Computed values

Rh<sub>3</sub>Si (I-4, tetragonal) by DFT-r2SCAN (remark: the magnetic order is undecided) -> magnetization M 0.1 μB/atom
AsFe<sub>2</sub>Ge (P-6m2, hexagonal) by DFT-r2SCAN -> magnetization M 0.0 μB/atom
GeMn<sub>2</sub>Se<sub>6</sub>Ta (R-3m, rhombohedral) by r2SCAN+rVV10 (remark: the magnetic order is undecided) -> magnetization M 0.7 μB/atom
PdPt3Cu6 (P21/m) by DFT-r2SCAN -> magnetization M 0.0 μB/atom
orthorhombic dicalcium silicide (Pnma, orthorhombic) by DFT-r2SCAN -> magnetization M 0.0 μB/atom
BiFe<sub>9</sub>Ge<sub>4</sub>HfSi<sub>2</sub> (R3m, rhombohedral) by DFT-r2SCAN -> magnetization M 0.5 μB/atom
Ba<sub>2</sub>HfNbTe<sub>6</sub> (P4/mmm, tetragonal) by DFT-r2SCAN -> magnetization M 0.0 μB/atom
MgMnSn (F-43m, cubic) by DFT-r2SCAN -> magnetization M 0.0 μB/atom